Calculations on interstitial F at the Σ3 (112)[1-10] STGB in CsCl-structured NiAl (GB solute coverage = 1.24 atoms nm⁻²) with RPBE (remark: not checked against measurements) yield a segregation energy from the same sort of site in bulk NiAl (negative if bound) (most stable site) of -0.81 eV.